Calculated properties

rhombohedral Fe₂PtNi (R-3m, rhombohedral) by PBEsol => energy of formation 0.02 eV per atom
monoclinic LaYNb₂O₈ (C2, monoclinic) by MACE-MPA-0 (machine-learned potential) => energy of formation -3.27 eV per atom
tetragonal Pb₂RuSnO₆ (P4/mmm, tetragonal) by PBEsol (remark: doubtful: it includes the strain energy of another functional's geometry) => energy of formation -1.17 eV per atom
monoclinic Ag₅NiSn₂ (Pm, monoclinic) by SevenNet-0 (machine-learned potential) => energy of formation 0.01 eV per atom